First-principles data

formula	method	remark	E_segr vs the solute in its ground-state site in bulk Ru (<0 = bound) [eV]
Zn diffusion along the Σ13 (31-40)[0001] symmetric tilt grain boundary in hcp Ru	r²SCAN	this method missed its lab check	-0.76